Task: estimate the DFT-PBEsol result for rutile TiO2 with 1 Mg_Ti and 1 V_O per 8-f.u. cell (lowest arrangement found, (110) film clamped to the lattice of MoO2, space group P1, the ideal rutile cell's axes a ≤ b, single domain at 0 K and fixed strain) (remark: the same calculation in r2SCAN+rVV10 missed its lab check; for one orientation of the dopants; the cell is polar, so this may be a frozen ferroelectric's response; undoped rutile TiO2 comes out much too soft).
Answer: out-of-plane dielectric constant between fields of ±1 MV/cm 39.6, electric-field-induced polarisation at 1 MV/cm along the stiffer of the two film-normal directions 3.40 μC/cm² and out-of-plane energy storage density at 1 MV/cm (stiffer polarity) 1.70 J/cm³

Q: What does DFT-PBEsol give for rocksalt-structured AlN with 8.33% of its cation sites taken by Ca and 8.33% by Hf (stress-free, one quasi-random Al40Ca4Hf4N48 cell) (remark: the same calculation in r2SCAN+rVV10 missed its lab check)?
A: The relative energy with respect to the wurtzite phase is 181.6 meV per formula unit.

Task: estimate the DFT-PBEsol result for Cu on the Si site at the (110) twin boundary in MnP-type NiSi (one solute atom per 0.68 nm²) (remark: not checked against measurements; the fracture surfaces are metastable).
Answer: change in ideal work of separation per segregant atom, Rice-Wang thermodynamic model, segregant at its most favourable site on either fracture surface (negative if embrittling) 0.28 eV

Q: What does HSE06 ΔSCF give for a Si atom (bonded to 1 O at 1.68 Å, 2 Ge at 2.38 to 2.41 Å and 1 Si at 2.42 Å; 1.3 Å into the Si0.75Ge0.25 from the interface) in a stack of SiO2 on relaxed Si0.75Ge0.25(001) (remark: atoms' shifts narrowly missed their lab check; one small model of the interface; the alloy is an ordered stand-in; the frozen core made Si's shifts 12% too large in test molecules)?
A: The ΔBE(Si 2p) vs. the Si0.75Ge0.25 interior mean is 0.90 eV.

Task: estimate the ωB97M-V/SMD//B3LYP-D4 result for the acid hydrolysis of the P–F bond in [PH(O)2–F]⁻ by H3O⁺ in aqueous solution (3 further explicit waters, etchant at 1 mol/L, associative path) (remark: this method missed its lab check; probably too high, as the hydronium must stay beside the bond).
Answer: ΔG(separated reactants → reactant complex) at 25 °C 5.6 kJ/mol, ΔG_TS1 referenced to the separate reactants (P–O bond making and H transfer, T = 25 °C) 88.2 kJ/mol, Gibbs free energy at 25 °C of adduct intermediate Int1 referenced to the infinitely separated reactants 87.7 kJ/mol, Gibbs free energy of the second intermediate (adduct) relative to the separated reactants at 25 °C 49.8 kJ/mol, Gibbs free energy at 25 °C of the 3rd activated complex (P-F bond scission plus 2 hydrogen transfers) minus that of the isolated reactants 67.8 kJ/mol and ΔGPC relative to isolated reactants (T = 25 °C) -0.7 kJ/mol

Q: What does transition-state theory on rev-vdW-DF2//r2SCAN+rVV10 give for (cyclopentadienyl)tris(dimethylamido)hafnium adsorbed on a full inhibitor layer of aniline (bound by aniline + OH* → C6H6N* + H2O; 4.2 per nm²) on amorphous HfO2 with 6.7 OH per 100 Å² of surface (1.19 nm² cell, gas at 10 Pa) (remark: not checked against measurements; one patch of a glass that a learned potential made; with estimated vibrations)?
A: The log10 of the equilibrium fractional coverage of the molecular (non-dissociated) precursor state at 250 °C, ignoring its reactions is -9.9.

Q: What does DFT-r2SCAN give for P incorporated on the Si sublattice in Si2CN4 (space group Aea2, no. 41)?
A: The distance between P and its nearest neighbor N in the +1 charge state is 1.60 Å, the P dopant offset from the lattice site at q = +1 is 0.03 Å, the distance between P and its nearest neighbor N in the -1 charge state is 1.73 Å and the P dopant offset from the lattice site at q = -1 is 0.48 Å.

Q: What does DFT-HSE06 give for Re incorporated on the Si sublattice in zinc-blende GeSi (remark: spin-orbit coupling matters here, and is left out; less sure for a partly filled d or f shell)?
A: The ε(0/−) − Ev is 0.41 eV and the Ec − ε(0/−) is 0.68 eV.